Simulation summary

HfSc2Zn3 [P4/mmm] by HSE06 → DOS near EF (about ±0.2 eV) 0.523 states/eV per atom
Sn4AlHg3 [Cmmm], lattice parameters set to In3AlSn4 values by MS-PBEl (remark: doubtful) → DOS near EF (about ±0.2 eV) 0.452 states/eV per atom
BaAgOH [P4/nmm] by r2SCAN → DOS near EF (about ±0.2 eV) 0.087 states/eV per atom
CuGe2SeTe2 [Imm2] by PBEsol (remark: doubtful: it relaxed to a cell whose proportions differ from the given one's by over 8%) → DOS near EF (about ±0.2 eV) 0.463 states/eV per atom
PtSnTaS6 [P3m1] by HSE06 → DOS near EF (about ±0.2 eV) 0.170 states/eV per atom
Ba3GeAlSn2 [Imm2], -4.5% uniaxial strain along [100], other dimensions held by r2SCAN → DOS near EF (about ±0.2 eV) 0.490 states/eV per atom, strain energy 17.04 meV/atom, uniaxial normal stress (compression negative) -3.615 GPa
CuPtZr4 [I422] by LDA → DOS near EF (about ±0.2 eV) 1.127 states/eV per atom
SrCa4Ag5 [P4/mmm], -1% biaxial strain in the (001) plane by mTASK → DOS near EF (about ±0.2 eV) 0.620 states/eV per atom
PbIn2Ca [P4/mmm] by PBEsol → DOS near EF (about ±0.2 eV) 0.436 states/eV per atom, Fermi velocity averaged over the Fermi surface 8.004 10⁵ m/s, Voigt–Reuss–Hill shear modulus 18.88 GPa, isotropic Young's modulus in the Voigt–Reuss–Hill (VRH) scheme 49.54 GPa, single-crystal elastic constant C11 63.84 GPa, single-crystal elastic constant C12 33.50 GPa
Ag2HgPbS2Te2 [C2] by TASK → DOS near EF (about ±0.2 eV) 0.129 states/eV per atom
B2Sb3N4P [I-4m2] by LDA → DOS near EF (about ±0.2 eV) 0.233 states/eV per atom
Al3Cu2NiZrSc2 [Amm2], under biaxial strain of +1.5% in the (100) plane by PBEsol → DOS near EF (about ±0.2 eV) 0.531 states/eV per atom, ⟨σ∥⟩ (tension positive) 1.260 GPa